First-principles data

compound; symmetry; case; method; result
MnFe2CoNi8; Pmm2; -2.4% uniaxial strain along [010]; PBE; "maximum distance from Co to its first-shell neighbors 2.560 Å; average lateral strain 0.905 %"
Fe2CoNiB4; Pm; -1% biaxial strain in the (100) plane; PBEsol; "maximum distance from Co to its first-shell neighbors 2.145 Å; perpendicular strain ε⊥ along the (100) normal 0.891 %"
RuRhCo₂; Cmmm, No. 65; (001) in-plane biaxial strain of +0.8%; PBEsol; "maximum distance from Co to its first-shell neighbors 2.606 Å; perpendicular strain ε⊥ along the (001) normal -0.510 %"
FeCoPtNi; Pmmm; +2.4% biaxial strain in the (010) plane; PBEsol; "maximum distance from Co to its first-shell neighbors 2.632 Å; perpendicular strain ε⊥ along the (010) normal -2.906 %"
CoFe; C2/m, No. 12; uniaxially strained by +4.5% along [010]; PBE; "maximum distance from Co to its first-shell neighbors 2.509 Å; average lateral strain -1.113 %"
CoWP; Pnma, No. 62; -; r2SCAN; maximum distance from Co to its first-shell neighbors 2.319 Å
Fe₂CoNi₃B₆; Amm2, No. 38; -; PBEsol; maximum distance from Co to its first-shell neighbors 2.127 Å
WCoSi; Amm2, No. 38; uniaxially strained by +0.8% along [010]; PBE; "maximum distance from Co to its first-shell neighbors 2.801 Å; average lateral strain -0.183 %"
Fe₄CoNi; Amm2, No. 38; -; PBE; maximum distance from Co to its first-shell neighbors 2.901 Å
CoPdTe₄; P2/m, No. 10; (001) in-plane biaxial strain of -1.6%; LDA; "maximum distance from Co to its first-shell neighbors 2.509 Å; perpendicular strain ε⊥ along the (001) normal 1.236 %"
Fe₃CoNi; Fmm2, No. 42; (100) in-plane biaxial strain of -1.2%; PBEsol; "maximum distance from Co to its first-shell neighbors 2.422 Å; perpendicular strain ε⊥ along the (100) normal 2.017 %"
Ti₃NbCo₁₂; Cmmm, No. 65; at a pressure of 5 GPa; PBEsol; "maximum distance from Co to its first-shell neighbors 2.508 Å; volume strain εV -1.925 %"
Ru₃RhCo₂Al₆; Cmmm, No. 65; (001) in-plane biaxial strain of -0.8%; r2SCAN; "maximum distance from Co to its first-shell neighbors 2.522 Å; perpendicular strain ε⊥ along the (001) normal 0.548 %"
Fe4CoPt2Ni; Amm2; -; PBEsol; maximum distance from Co to its first-shell neighbors 2.703 Å
MnFe₂CoNi₂; P2/m, No. 10; uniaxially strained by -0.8% along [010]; PBE; "maximum distance from Co to its first-shell neighbors 2.960 Å; average lateral strain 0.300 %"
CoP₄; Immm, No. 71; at a pressure of 12 GPa; PBEsol; "maximum distance from Co to its first-shell neighbors 2.284 Å; volume strain εV -13.28 %"
VCoSi; Pnma, No. 62; (001) in-plane biaxial strain of +1.5%; PBEsol; "maximum distance from Co to its first-shell neighbors 2.273 Å; perpendicular strain ε⊥ along the (001) normal -1.101 %"
YNbCoAu; Amm2, No. 38; at a pressure of 6 GPa; r2SCAN; "maximum distance from Co to its first-shell neighbors 2.716 Å; volume strain εV -4.622 %"
Mg₆CoNi₂; P2, No. 3; (001) in-plane biaxial strain of +1%; PBEsol; "maximum distance from Co to its first-shell neighbors 2.672 Å; perpendicular strain ε⊥ along the (001) normal -0.856 %"
CoNi3Si8; Pmmm; +2% biaxial strain in the (001) plane; PBE; "maximum distance from Co to its first-shell neighbors 2.365 Å; perpendicular strain ε⊥ along the (001) normal -1.440 %"
Fe₆Co; C2/m, No. 12; uniaxially strained by -1% along [001]; PBE; "maximum distance from Co to its first-shell neighbors 2.459 Å; average lateral strain 0.242 %"
PdPtCo2O4; C2/m; +2% biaxial strain in the (010) plane; LDA; "maximum distance from Co to its first-shell neighbors 1.899 Å; perpendicular strain ε⊥ along the (010) normal -1.617 %"
monoclinic CoGe; C2/m; +2.4% biaxial strain in the (001) plane; LDA; "maximum distance from Co to its first-shell neighbors 2.690 Å; perpendicular strain ε⊥ along the (001) normal -1.437 %"
FeCo₇; Cmm2, No. 35; -; PBE; maximum distance from Co to its first-shell neighbors 2.523 Å